Computed values

Within PBE0@PBE, a sheet of SnSe2 (in the unit cell of SnS2) is found to have a calculated band gap of 1.8 eV.

NiZrO3 [R3c, #161] was studied in mBJ (remark: doubtful), where its hole effective mass (harmonic mean over directions) equals 5.629 m₀.

Within SevenNet-l3i5+D3(BJ) (machine-learned potential), Pb3Zr2TiO9 [Amm2, #38] is found to have a volume per atom of 14 Å^3/atom.

ordered In1.5Al0.5O3 [R3, #146] was studied in MACE-MPA-0 (machine-learned potential) (remark: without LO-TO splitting), where its highest-frequency Γ mode without LO–TO splitting equals 607 cm^-1.

murashkoite (FeP) (-1% equibiaxial strain in (001)) was studied in DFT (PBEsol) (remark: not the ground state), where its longest Fe bond length in the first coordination shell equals 2.297 Å and its out-of-plane strain normal to (001) equals 0.720 %.

Ga5AlN6 [P3m1, #156] was studied in DFT (PBEsol), where its volume per atom equals 12 Å^3/atom.

ordered CoSi0.5Ge0.5 [Pmc21, #26] was studied in DFT (PBEsol), where its formation energy per atom equals -0.4 eV/atom.

Sb2PCl [P3m1, #156] (at p = 6 GPa) was studied in DFT (PBEsol), where its volume per atom equals 22 Å^3/atom.